When Ge₁₀PbSn (Cm, monoclinic) is calculated with SOGGA, the average volume per atom is 24.8 A^3/atom.